DFT results

Ti2Sn (space group Pnma) by DFT-r2SCAN => magnetic moment 0.00 μ_B/atom
rhombohedral Cu2IrK2O6 (space group R-3m, #166) by DFT-r2SCAN => magnetic moment 0.00 μ_B/atom
rhombohedral Cl12Cu6K (space group R-3, #148) by r2SCAN+U+rVV10 => magnetic moment 0.26 μ_B/atom
cubic NaNp3O12Rb4 (space group Im-3m, #229) by DFT-r2SCAN => magnetic moment 0.00 μ_B/atom
trigonal O6SbSrTe (space group P-31c, #163) by DFT-r2SCAN => magnetic moment 0.00 μ_B/atom
C12H12CuN2O2S (space group P-1) by r2SCAN+rVV10 => magnetic moment 0.00 μ_B/atom
monoclinic CFe2Si2Th2 (space group C2/m, #12) by DFT-r2SCAN => magnetic moment 0.00 μ_B/atom
monoclinic GdKO12P4 (space group C2/c, #15) by DFT-r2SCAN => magnetic moment 0.39 μ_B/atom
Ba2AcRhO6 (space group C2/m) by DFT-r2SCAN => magnetic moment 0.20 μ_B/atom
trigonal CeF6NaNi (space group P-31c, #163) by r2SCAN+U => magnetic moment 0.00 μ_B/atom
TiF (space group P3m1) by r2SCAN+U+rVV10 => magnetic moment 0.01 μ_B/atom
tetragonal AlNiPtRh (space group I-4m2, #119) by DFT-r2SCAN => magnetic moment 0.37 μ_B/atom
monoclinic Cl9Cs3CuMn2 (space group C2/m, #12) by r2SCAN+U+rVV10 => magnetic moment 0.00 μ_B/atom
ThPaV2O8 (space group I-4) by r2SCAN+U => magnetic moment 0.25 μ_B/atom
saltonseaite (Cl6K3MnNa) (space group R-3c, #167) by r2SCAN+U+rVV10 => magnetic moment 0.00 μ_B/atom
cubic AgF6K2Pd (space group Fm-3m, #225) by DFT-r2SCAN => magnetic moment 0.10 μ_B/atom
triclinic CdCl8Co2Tl (space group P-1, #2) by r2SCAN+U+rVV10 => magnetic moment 0.00 μ_B/atom
tetragonal BiPd9Pt2 (space group P4/mmm, #123) by DFT-r2SCAN => magnetic moment 0.20 μ_B/atom
Mn2GeO4 (space group Imma) by r2SCAN+U => magnetic moment 0.00 μ_B/atom
monoclinic AmAs2K3S8 (space group C2/c, #15) by r2SCAN+rVV10 => magnetic moment 0.43 μ_B/atom
tetragonal CuRh2V (space group P4/mmm, #123) by DFT-r2SCAN => magnetic moment 0.00 μ_B/atom
tetragonal GeMn3Rh4 (space group I4/mmm, #139) by DFT-r2SCAN => magnetic moment 1.68 μ_B/atom
triclinic F7Mn6O5 (space group P1, #1) by r2SCAN+U => magnetic moment 0.00 μ_B/atom
orthorhombic NiPt14Rh (space group Amm2, #38) by DFT-r2SCAN => magnetic moment 0.41 μ_B/atom
hexagonal GeScY (space group P-62m, #189) by DFT-r2SCAN => magnetic moment 0.66 μ_B/atom
monoclinic Na2Pb3S6U (space group C2/m, #12) by r2SCAN+rVV10 => magnetic moment 0.00 μ_B/atom
tetragonal In4IrSc5 (space group P4/mmm, #123) by DFT-r2SCAN => magnetic moment 0.05 μ_B/atom
monoclinic In2SbTi8 (space group C2/m, #12) by DFT-r2SCAN => magnetic moment 0.00 μ_B/atom
Ba2InMoO6 (space group I4/mmm) by r2SCAN+U => magnetic moment 0.00 μ_B/atom
tetragonal Al2MnV3 (space group P4mm, #99) by DFT-r2SCAN => magnetic moment 0.08 μ_B/atom
RbCeNiF6 (space group P-31c) by r2SCAN+U => magnetic moment 0.33 μ_B/atom
cubic Co7Sc4Si6 (space group Im-3m, #229) by DFT-r2SCAN => magnetic moment 0.00 μ_B/atom